Computed values

r2SCAN+rVV10 gives an inhibitor layer of butylphosphonic acid (bound by BuPO3H2 + OH* → PC4H10O3* + H2O) on a-SiO$_2$ (4.1 OH/nm²) (A = 1.45 nm², θ = 0.7 molecules nm⁻²) (remark: one patch of a glass that a learned potential made; the reference surface relaxed to a lower form; the slab has a lower form) a van der Waals surface coverage of 0.22, a largest gap diameter of 9.5 Å and an average height of each molecule's highest atom above the surface of 6.5 Å.
r2SCAN+rVV10 predicts that an inhibitor layer of trichloro(propyl)silane (bound by Si(nPr)Cl3 + H* → SiC3H7Cl2* + HCl) on a-HfO$_2$ (6.7 OH/nm²) (A = 1.19 nm², θ = 0.8 molecules nm⁻²) (remark: one patch of a glass that a learned potential made) has a van der Waals surface coverage of 0.33, a largest gap diameter of 7.6 Å and an average height of each molecule's highest atom above the surface of 3.4 Å.
r2SCAN+rVV10 predicts that an inhibitor layer of butanethiol (bound by BuSH → C4H9S* + ½ H2) on bare copper(110) (A = 1.08 nm², θ = 0.9 molecules nm⁻²) has a van der Waals surface coverage of 0.32, a largest gap diameter of 6.8 Å and an average height of each molecule's highest atom above the surface of 4.2 Å.
r2SCAN+rVV10 predicts that an inhibitor layer of hexanethiol (bound by HexSH → C6H13S* + ½ H2) on bare ruthenium(0001) (A = 1.57 nm², θ = 0.6 molecules nm⁻²) has a van der Waals surface coverage of 0.27, a largest gap diameter of 8.3 Å and an average height of each molecule's highest atom above the surface of 4.8 Å.
r2SCAN+rVV10 gives a full inhibitor layer of N,N-dimethylaniline (bound by PhNMe2 → PhNMe2*) on a-Al$_2$O$_3$ (7.2 OH/nm²) (A = 1.11 nm², θ = 0.9 molecules nm⁻²) (remark: another form might fill its gaps; one patch of a glass that a learned potential made; the slab has a lower form; this layer may not form) a van der Waals surface coverage of 0.43, a largest gap diameter of 6.0 Å and an average height of each molecule's highest atom above the surface of 2.6 Å.
r2SCAN+rVV10 predicts that an inhibitor layer of pyrrole (bound by pyrrole → C4H4N* + H*, opening a bond of the surface) on amorphous Si$_3$N$_4$ with 4.3 NH$_2$ and 4.3 NH per 100 Å² of surface (A = 1.16 nm², θ = 0.9 molecules nm⁻²) (remark: one patch of a glass that a learned potential made; sensitive to the site; the slab has a lower form; this layer may not form) has a van der Waals surface coverage of 0.22, a largest gap diameter of 8.4 Å and an average height of each molecule's highest atom above the surface of 3.6 Å.
r2SCAN+rVV10 gives an inhibitor layer of pyrrole (bound by pyrrole → C4H4N* + ½ H2) on bare molybdenum(110) (A = 1.54 nm², θ = 0.7 molecules nm⁻²) a van der Waals surface coverage of 0.18, a largest gap diameter of 9.2 Å and an average height of each molecule's highest atom above the surface of 3.0 Å.
r2SCAN+rVV10 gives an inhibitor layer of hexanethiol (bound by HexSH → C6H13S* + ½ H2) on bare tungsten(110) (A = 1.48 nm², θ = 0.7 molecules nm⁻²) a van der Waals surface coverage of 0.27, a largest gap diameter of 8.3 Å and an average height of each molecule's highest atom above the surface of 5.3 Å.